Computed values

formula & symmetry & system & method & remark & substitution energy E_sub [eV] \\
\hline
K2As3 & Fmmm & Rb substituting for K (8-fold site), 1 in 12 & AM05 & doubtful: it includes the strain energy of another functional's geometry & 0.01 \\
La2AgBi & P4/mmm, #123 & substitutional Cd on the Ag site (Cd_Ag), 1 in 8 & optB88-vdW & doubtful: it includes the strain energy of another functional's geometry & -0.13 \\
WCrO4 & Cmmm & Sb substituting for W, 1 in 4 & r2SCAN & not the ground state; doubtful: the cells may differ in a second way, such as a distortion that only some of them made, so their differences needn't come from the stated change & 2.06 \\
Cs2TiF6 & Fm-3m, #225 & substitutional Sb on the Ti site (Sb_Ti), 1 in 4 & LDA & doubtful: it includes the strain energy of another functional's geometry & 7.82 \\
Ti3Fe4P4 & Immm, #71 & substitutional Mo on the Ti site (Mo_Ti) (6-fold site), 1 in 9 & PBEsol & - & 1.55 \\
Al2B4N5As & R3 & Cd substituting for Al (site 2 of 2), 1 in 8 & HSE06 & doubtful: it includes the strain energy of another functional's geometry & 6.17 \\
RbK2Bi & P-6m2, #187 & substitutional Sr on the K site (Sr_K) (next to 3 Bi and 6 K), 1 in 12 & HSE06 & doubtful: it includes the strain energy of another functional's geometry & -0.22 \\
Nb6WRh & Pm-3, #200 & substitutional Mo on the W site (Mo_W), 1 in 4 & PBEsol & - & -0.04 \\
Pt2Ge & P31m, #157 & substitutional Na on the Ge site (Na_Ge) (site 1 of 2), 1 in 9 & HSE06 & - & 2.85 \\
SrCaLa2In4 & R-3m, #166 & substitutional Ga on the In site (Ga_In) (14-fold site), 1 in 16 & PET-MAD-S 1.6 (machine-learned potential) & - & 0.12 \\
MoN & P31c, #159 & substitutional Pt on the Mo site (Pt_Mo) (site 1 of 2), 1 in 24 & OFR2 & doubtful: it includes the strain energy of another functional's geometry & 4.01 \\
Ca5Ir3O12 & P-62m, #189 & substitutional Na on the Ir site (Na_Ir), 1 in 6 & TM & doubtful: it includes the strain energy of another functional's geometry & 1.33 \\
SnS2 & I41/amd, #141 & substitutional Ca on the Sn site (Ca_Sn), 1 in 8 & SOGGA11 & - & -0.31 \\
Ti6RuAlC4 & P-6m2, #187 & substitutional Sn on the Al site (Sn_Al), 1 in 4 & MACE-MPA-0 (machine-learned potential) & - & -0.16 \\
bcc Cr & - & Co at a substitutional site (Co_Cr), 1 in 32 & PBEsol & - & 0.59 \\
AlB2-type ZrB2 & P6/mmm, #191 & substitutional S on the B site (S_B), 1 in 16 & SCAN & doubtful: it includes the strain energy of another functional's geometry & 4.06 \\
ZrNbB2 & C2, #5 & substitutional N on the B site (N_B) (9-fold site), 1 in 14 & PET-OMat-S (machine-learned potential) & - & 1.26 \\
PtBi2Se & R-3m, #166 & substitutional Cl on the Se site (Cl_Se), 1 in 7 & PBEsol & doubtful & -0.78 \\
Hg5ZnS3Se3 & P3m1, #156 & substitutional P on the S site (P_S) (site 3 of 3), 1 in 9 & mBEEF & doubtful: it includes the strain energy of another functional's geometry & 1.54 \\
TiAu4 & C2/m, #12 & substitutional Cr on the Ti site (Cr_Ti), 1 in 6 & HSE06 & - & 0.73 \\
ordered La4Ge2.5Sn0.5 & I-4, #82 & substitutional As on the Ge site (As_Ge) (site 1 of 2), 1 in 10 & SOGGA & doubtful: it includes the strain energy of another functional's geometry & -1.25 \\
YVOSe2 & C2/m, #12 & substitutional Ba on the Y site (Ba_Y), 1 in 6 & r2SCAN & - & 1.80 \\
C15 TiCo2 & - & substitutional Ir on the Co site (Ir_Co), 1 in 16 & SevenNet-0 (machine-learned potential) & - & -0.48 \\
SnGe2Si9 & Cm, #8 & substitutional Bi on the Sn site (Bi_Sn), 1 in 4 & MACE-MPA-0 (machine-learned potential) & - & 0.75 \\
orthorhombic BeSiN2 & Pna21, #33 & substitutional Ge on the Si site (Ge_Si), 1 in 8 & PET-OMat-S (machine-learned potential) & - & 2.52 \\
TiW7 & P4/mmm & V substituting for Ti, 1 in 4 & r2SCAN+SOC & - & 0.02 \\
PbTe3 & P4/nmm, #129 & substitutional Bi on the Pb site (Bi_Pb), 1 in 8 & LAK & doubtful: it includes the strain energy of another functional's geometry & 0.41 \\
Ba3SiO & Imma, #74 & substitutional H on the O site (H_O), 1 in 6 & optB86b-vdW & doubtful: it includes the strain energy of another functional's geometry & 5.27 \\
TlCoB2O6 & R-3 & Mn substituting for Co, 1 in 4 & PBEsol & doubtful: the cells may be in different spin or electronic states, so their differences needn't come from the stated change & 0.03 \\
PuH3 & P63/mmc, #194 & substitutional Hf on the Pu site (Hf_Pu), 1 in 6 & LDA & - & -0.55 \\
La3NiSn & P63/mmc, #194 & substitutional Pb on the Sn site (Pb_Sn), 1 in 6 & r2SCAN & - & 0.13 \\
SrTa3O6 & R3m & W substituting for Ta, 1 in 15 & OFR2 & doubtful: it includes the strain energy of another functional's geometry & 2.07 \\